{"compound": "alpha-GaN", "system": "Li at an interstitial site, q = +1", "method": "r²SCAN", "N Bader charge averaged over 3 atoms located 1.9 Å from the center of the defect [e]": -1.66, "Ga Bader charge averaged over 3 atoms located 2.3 Å from the center of the defect [e]": 1.57, "Ga Bader charge averaged over 3 atoms located 2.4 Å from the center of the defect [e]": 1.58, "N Bader charge averaged over 3 atoms located 2.6 Å from the center of the defect [e]": -1.62, "N Bader charge averaged over 3 atoms located 3.8 Å from the center of the defect [e]": -1.61}
{"compound": "clean monoclinic HfO2(-111) slab", "system": "N atom (bonded to 2 C and Hf, and to Hf of the surface; N-C 1.46 to 1.48 Å, N-Hf 2.34 Å, N-surface Hf 2.38 Å) of intact adsorbed HfCp(NMe2)3, θ = 0.76 nm⁻²", "method": "r²SCAN on r²SCAN+rVV10 geometries", "N Bader charge (ground state) [e]": -1.28, "final-state partial charge on N from Bader analysis, including the charge of the core hole [e]": -1.20, "Bader electrons gained by the adsorbate upon core-hole creation (overestimates the charge transfer)": 0.22}
{"compound": "β-Si3N4(0001) termination carrying 6.0 NH2 + 6.0 NH per nm²", "system": "N atom (in AlCl2H5HfN3; bonded to 2 H, Al and Hf) of the adsorbed product of the step Hf-N-H* + AlCl3 → Hf-N-AlCl2* + HCl (earlier: HfCl4 binds at N-H and loses Cl as HCl, then NH3 replaces the grafted group's Cl with NH2, releasing HCl (three times)), θ = 0.67 nm⁻²", "method": "r²SCAN on r²SCAN+rVV10 geometries", "remark": "the product may have lower forms", "N Bader charge (ground state) [e]": -1.55, "final-state partial charge on N from Bader analysis, including the charge of the core hole [e]": -1.39, "Bader electrons gained by the adsorbate upon core-hole creation (overestimates the charge transfer)": 0.18}
{"compound": "(10-10) surface of AlN with one NH2 group bound to each outermost aluminum atom and one hydrogen atom to each outermost nitrogen atom", "system": "surface N atom (bonded to 3 Al, and to Al of the adsorbate; 1.7 Å below the adsorbate-free surface's top heavy atom) beside the adsorbed product of the step N-AlMeCl* + NH3 → N-AlCl(NH2)* + CH4 (earlier: AlMe2Cl monomer binds at N-H and loses Me as CH4), θ = 1.08 nm⁻²", "method": "r²SCAN on r²SCAN+rVV10 geometries", "remark": "the product may have lower forms", "N Bader charge (ground state) [e]": -2.40, "final-state partial charge on N from Bader analysis, including the charge of the core hole [e]": -1.77}
{"compound": "pristine molybdenum (110) substrate", "system": "N atom (in C8H24N4Ta; bonded to 2 C and Ta) of the adsorbed product of the step Ta(NMe2)5 → Ta(NMe2)4* + NMe2*, θ = 0.89 nm⁻²", "method": "r²SCAN on r²SCAN+rVV10 geometries", "remark": "the product may have lower forms; the hole is probably overscreened in this small cell; a charge-transfer final state, so the main line may lie higher", "final-state partial charge on N from Bader analysis, including the charge of the core hole [e]": -1.18, "Bader electrons gained by the adsorbate upon core-hole creation (overestimates the charge transfer)": 0.88}
{"compound": "hexagonal SiC", "space_group": "P63mc, no. 186", "system": "one N atom replacing one C atom at the (3,1)-type single Shockley SF on (0001), 4H polytype, Zhdanov notation read towards the Si face, charge state +1", "method": "r²SCAN (VASP)", "QTAIM charge of N in the site adjacent to the fault plane [e]": -2.3, "minimum N–Si separation for the site nearest the fault plane [Å]": 1.908, "off-center displacement of N at the site closest to the fault plane [Å]": 0.00, "QTAIM charge of N at a site remote from the fault [e]": -2.3, "shortest N–Si bond length far from the fault [Å]": 1.907, "off-site shift Δr(N) at a site remote from the fault [Å]": 0.00}
{"compound": "orthorhombic Si2N2O", "space_group": "Cmc21, no. 36", "system": "Al incorporated on the Si sublattice adjacent to a N-site vacancy, charge 0, atom: N with 2 Si at 1.69 to 1.70 Å and 1 Al at 1.78 Å, 1.8 Å from the defect", "method": "r²SCAN", "net Bader charge on N in the ground state [e]": -2.32, "N Bader charge variation ΔQ with respect to the perfect lattice [e]": -0.01}
{"compound": "clean CoSi2(111) surface with Si–Co–Si trilayer termination", "system": "N atom (bonded to O and Co, and to Si and Co of the surface) of intact adsorbed Co(CO)3(NO), θ = 0.91 nm⁻²", "method": "r²SCAN on r²SCAN+rVV10 geometries", "remark": "at best metastable, as a reacted form is lower", "N Bader charge (ground state) [e]": -0.83, "final-state partial charge on N from Bader analysis, including the charge of the core hole [e]": -0.83, "Bader electrons gained by the adsorbate upon core-hole creation (overestimates the charge transfer)": 0.81}
{"compound": "bixbyite In2O3", "space_group": "Ia-3", "system": "C on O's site next to N on O's site, charge +3, atom: N with 1 C at 1.29 Å and 3 In at 2.22 to 2.42 Å, part of the defect", "method": "r²SCAN", "net Bader charge on N in the ground state [e]": -1.46}
{"compound": "orthorhombic Hf0.5Zr0.5O2 between TiN(111) electrodes", "system": "N atom (bonded to 6 Ti at 2.13 to 2.18 Å; 3.5 Å into the electrode from the electrode's outer plane that the polarization points towards) in a stack", "method": "r²SCAN", "remark": "one small model of the interface; the stack's own moments are left out", "N Bader charge (ground state) [e]": -1.81}
{"compound": "am-SiO2 with a surface OH concentration of 4.1 per nm²", "system": "N atom (in C12H31MoN4; bonded to 2 C and Mo) of reacted Mo(NtBu)2(NMe2)2 (turned into C12H31MoN4 (with H from the slab, on O)), θ = 0.34 nm⁻²", "method": "r²SCAN on r²SCAN+rVV10 geometries", "remark": "one small patch, and a learned potential made the glass; the surface is metastable, as it has a lower form; other products may be lower", "N Bader charge (ground state) [e]": -1.18, "final-state partial charge on N from Bader analysis, including the charge of the core hole [e]": -1.17, "Bader electrons gained by the adsorbate upon core-hole creation (overestimates the charge transfer)": 0.09}
{"compound": "Ru(0001) slab with H adatoms in threefold fcc sites at full monolayer coverage", "system": "N atom (bonded to 2 C) of intact adsorbed 1,2,4-triazole, θ = 0.99 nm⁻²", "method": "r²SCAN on r²SCAN+rVV10 geometries", "N Bader charge (ground state) [e]": -1.24}
{"compound": "am-InGaZnO4 with a surface OH concentration of 6.9 per nm²", "system": "N atom (in H8NSi3; bonded to 3 Si) of reacted trisilylamine (split into H8NSi3 (on O) and H (on Ga)), θ = 0.86 nm⁻²", "method": "r²SCAN on r²SCAN+rVV10 geometries", "remark": "one small patch, and a learned potential made the glass; the surface is metastable, as it has a lower form; other products may be lower", "N Bader charge (ground state) [e]": -2.31, "final-state partial charge on N from Bader analysis, including the charge of the core hole [e]": -1.73, "Bader electrons gained by the adsorbate upon core-hole creation (overestimates the charge transfer)": 0.12}
{"compound": "amorphous Al2O3 surface at a coverage of 7.2 F atoms per nm²", "system": "N atom (bonded to N) of intact adsorbed N2O, θ = 0.90 nm⁻²", "method": "r²SCAN on r²SCAN+rVV10 geometries", "remark": "one small patch, and a learned potential made the glass; the surface is metastable, as it has a lower form; less sure, as electrons probably drifted into a level that the hole pulls down", "final-state partial charge on N from Bader analysis, including the charge of the core hole [e]": -0.18, "Bader electrons gained by the adsorbate upon core-hole creation (overestimates the charge transfer)": 0.30}
{"compound": "Ir(111), with a quarter layer of O in fcc hollows (2×2)", "system": "N atom (bonded to 2 C and Si; one of 3 alike) of intact adsorbed SiH(NMe2)3, coverage 0.98 per nm²", "method": "r²SCAN on r²SCAN+rVV10 geometries", "remark": "at best metastable, as a reacted form is lower", "N Bader charge (ground state) [e]": -1.57, "final-state partial charge on N from Bader analysis, including the charge of the core hole [e]": -1.34, "Bader electrons gained by the adsorbate upon core-hole creation (overestimates the charge transfer)": 0.43}
{"compound": "cubic BN", "system": "antisite N on the B sublattice, charge 0, atom: N with 3 N at 1.44 Å, part of the defect", "method": "r²SCAN", "net Bader charge on N in the ground state [e]": -0.13, "N Bader charge variation ΔQ with respect to the perfect lattice [e]": 2.06}
{"compound": "orthorhombic NiSi", "space_group": "Pnma, no. 62", "system": "N(i) migration, at the highest-energy saddle point for 3D diffusion, N coordinated by 2 Si and 2 Ni", "method": "r²SCAN", "net Bader charge of nitrogen [e]": -2.00, "N Bader volume [Å^3]": 11.0}
{"compound": "bare (001) surface of C54-TiSi2", "system": "N atom (bonded to 2 H, and to Si and Ti of the surface) of intact adsorbed NH2, θ = 0.64 nm⁻²", "method": "r²SCAN on r²SCAN+rVV10 geometries", "remark": "the thin slab distorts; the surface is metastable, as it has a lower form", "N Bader charge (ground state) [e]": -1.61, "final-state partial charge on N from Bader analysis, including the charge of the core hole [e]": -1.47, "Bader electrons gained by the adsorbate upon core-hole creation (overestimates the charge transfer)": 0.40}
{"compound": "clean (110) surface of NiAl", "system": "N atom (bonded to H, N and C) of intact adsorbed benzotriazole, θ = 1.08 nm⁻²", "method": "r²SCAN on r²SCAN+rVV10 geometries", "N Bader charge (ground state) [e]": -0.86, "final-state partial charge on N from Bader analysis, including the charge of the core hole [e]": -1.01, "Bader electrons gained by the adsorbate upon core-hole creation (overestimates the charge transfer)": 0.93}
{"compound": "HfZrO4", "space_group": "Pc", "system": "Mg on Hf's site next to N on O's site, polar orthorhombic phase, Hf and Zr in alternate (001) planes, charge -1, on the O site with 2 Hf at 2.04 to 2.14 Å and 1 Zr at 2.17 Å, atom: N with 1 O at 1.52 Å, 1 Hf at 2.11 Å, 2 Zr at 2.19 to 2.69 Å and 1 Mg at 2.27 Å, part of the defect", "method": "r²SCAN", "net Bader charge on N in the ground state [e]": -1.01}
{"compound": "cubic GaSb", "space_group": "F-43m, no. 216", "system": "N substituting for Sb at the (110) antiphase boundary, q = 0", "method": "r²SCAN (VASP)", "QTAIM charge of N in the site adjacent to the fault plane [e]": -1.3, "minimum N–Ga separation for the site nearest the fault plane [Å]": 2.079, "off-center displacement of N at the site closest to the fault plane [Å]": 0.09, "QTAIM charge of N at a site remote from the fault [e]": -1.3, "shortest N–Ga bond length far from the fault [Å]": 2.082, "off-site shift Δr(N) at a site remote from the fault [Å]": 0.03}
{"compound": "clean (100) surface of TiN", "system": "N atom (bonded to 3 C, and to Ti of the surface) of intact adsorbed NEt3, θ = 0.86 nm⁻²", "method": "r²SCAN on r²SCAN+rVV10 geometries", "N Bader charge (ground state) [e]": -1.10}
{"compound": "bare ZrN(100)", "system": "surface N atom (bonded to 5 Zr; level with the surface's top heavy atom; one of 13 alike)", "method": "r²SCAN on r²SCAN+rVV10 geometries", "N Bader charge (ground state) [e]": -1.91, "final-state partial charge on N from Bader analysis, including the charge of the core hole [e]": -1.56}
{"compound": "gaseous 1,3-diisopropyltriazene (Htriaz)", "system": "N atom (bonded to N and C), molecule in vacuo", "method": "r²SCAN on r²SCAN+rVV10 geometries", "N Bader charge (ground state) [e]": -0.44, "final-state partial charge on N from Bader analysis, including the charge of the core hole [e]": -0.69}